We ran hybrid DFT (HSE06) on Ag incorporated on the Zn sublattice in ZnInGa₃ (P1) (site fraction 1/5) (remark: doubtful: it includes the strain energy of another functional's geometry) and found that its substitution energy is -0.11 eV.

We ran MACE-MPA-0 (machine-learned potential) on Sb incorporated on the Ni sublattice in HfNi₂Si₂ (I4/mmm) (site fraction 1/10) and found that its substitution energy is 3.79 eV.